* ordered Ga0.125Al0.875N in Cm, monoclinic, C interstitial defect, alloy with ordered site occupancies: r2SCAN with HSE06 band edges (remark: a lower state may be missing; such peaks were too low in GaN) luminescence band maximum for radiative capture of a hole by the defect with charge 0 1.81 eV
* porous OSG (SiCOH) with CH3/Si = 2/3 (Si27C18O45H54 cell), one N2 molecule, at the saddle point of the hop through one cell's limiting aperture, centered 2.98 Å from the closest atom of the undeformed glass, nearest contact N–H 2.96 Å: r2SCAN+rVV10 (remark: the glass is a bond-switching model; what the saddle joins is unconfirmed; a lower path may be missing; the top is approximate, as no saddle converged) q_Bader(molecule) 0.00 e, molecular bond length d 1.112 Å, max. glass-atom displacement 0.10 Å, glass-network distortion energy ΔE_dist 0.00 eV
* clean (110)-oriented GaAs surface, C atom (bonded to 3 H and C) of intact adsorbed EtSH, surface coverage 0.74 nm⁻²: PBEsol ΔSCF on r2SCAN+rVV10 geometries (remark: not checked against measurements) C 1s core-electron binding energy shift (ΔCEBE) from C bonded to 3 H and C in an isolated EtSH molecule -0.62 eV
* Al-doped rutile TiO2 with 2 Al replacing Ti and 1 O vacancy per 16 formula units, most stable configuration found, (101)-oriented film coherently strained on IrO2, P1 symmetry, axes of the ideal rutile cell, monodomain, 0 K, fixed strain: PBEsol (remark: the same calculation in r2SCAN+rVV10 missed its lab check; the rutile cell can't hold a distortion that may lower it; a very soft mode makes the permittivity uncertain normal to the film; functionals give different space groups; for one orientation of the dopants; the cell is polar, so this may be a frozen ferroelectric's response; undoped rutile TiO2 comes out much too soft) average total (electronic + ionic) dielectric constant 254, static dielectric constant ε_s normal to the film plane 426, static dielectric constant ε_0 in the a direction 113, zero-frequency dielectric constant for E ∥ b 91.7, static dielectric constant along c 560
* SiO2/Si(001) stack (structure 2), Si atom (bonded to 1 H at 1.63 Å, 1 O at 1.64 Å and 2 Si at 2.35 Å; bonded to the added H; 2.8 Å into the Si from the interface) at a regular Si-Si bond with added H (charge +1; 1.9 Å into the Si from the interface) in a stack: PBEsol ΔSCF on HSE06 geometries (remark: atoms' shifts narrowly missed their lab check; one small model of the interface; the frozen core made Si's shifts 12% too large in test molecules) Si 2p core-level shift relative to the same atom in the defect-free structure 0.94 eV, initial-state part of the defect-induced Si 2p BE shift (same atom, with vs. without the defect) 0.97 eV, Si 2p ΔBE, final-state part (with defect minus without, same atom) -0.03 eV
* zinc-blende AlAs in F-43m, interstitial Fe, neutral, 2 unpaired electrons, 1e20 defects/cm³: HSE06 (partly with r2SCAN force constants) + T-matrix and Boltzmann transport (remark: the same calculation in r2SCAN missed its lab check; leaves out scattering by the defect's spin or reorientation) lattice thermal conductivity at 300 K with a boundary scattering length of 20 nm 7.91 W/mK, lattice thermal conductivity at 300 K with a boundary scattering length of 100 nm 18.4 W/mK, lattice thermal conductivity at 300 K with a boundary scattering length of 1000 nm 35.5 W/mK
* gaseous AsH2(NHMe), name: (methylamino)arsine: CCSD(T)//ωB97X-D3(BJ) (remark: not checked against measurements) vertical ionization energy 9.21 eV, adiabatic ionization energy 8.30 eV
* SiH(CH3)2 adsorbed on Mo(110): RPBE//rev-vdW-DF2 (remark: the same calculation in rev-vdW-DF2 missed its lab check) ΔE_form with CH4, SiH4 and H2 gases as the energy reference -0.23 eV